Simulation summary

B2 RuAl (Pm-3m), Bi substituting for Ru, 1 in 16 by optB88-vdW (remark: doubtful: it includes the strain energy of another functional's geometry) → substitution energy 2.75 eV
RhPd3Te6 (R3), Cl substituting for Te (site 2 of 2), 1 in 18 by PBEsol → substitution energy -0.16 eV
As5Ca8Se (I-4), Si_As center (site 1 of 2), on 1 of 10 sublattice sites by r²SCAN+SOC (remark: doubtful: it includes the strain energy of another functional's geometry) → substitution energy 2.69 eV
TiAl3-type Pt3V, Cd_V center, on 1 of 8 sublattice sites by r2SCAN (remark: doubtful) → substitution energy 1.39 eV
Mg2Cd2Se3Te (C2), Sb substituting for Se (site 2 of 2), 1 in 12 by r2SCAN → substitution energy 2.94 eV
CaPtAl4 intermetallic (P21/m), Pb_Al center (4-fold site), on 1 of 16 sublattice sites by r2SCAN → substitution energy 1.44 eV
Ti6IrBi intermetallic (Pm-3), Ni_Ir center, on 1 of 4 sublattice sites by r2SCAN → substitution energy 1.82 eV
Ni4AgCu4Sn3 intermetallic (Cm), Al_Sn center (next to 2 Ag, 6 Cu and 4 Ni), on 1 of 9 sublattice sites by HSE06 → substitution energy -0.71 eV
Zr5AgSn3 intermetallic (P63/mcm), Cd_Ag center, on 1 of 4 sublattice sites by r²SCAN+SOC (remark: doubtful: it includes the strain energy of another functional's geometry) → substitution energy -0.06 eV
calcium titanate-type Al2MgO4, Na_Al center, on 1 of 12 sublattice sites by PBEsol → substitution energy 8.07 eV
KTlCl₂ (P4/mmm), Rb substitutional on K, substituted fraction x = 1/8 by PBEsol+D3 → substitution energy -0.09 eV
Ca3OSi (Imma), As_O center, on 1 of 6 sublattice sites by r2SCAN → substitution energy 6.66 eV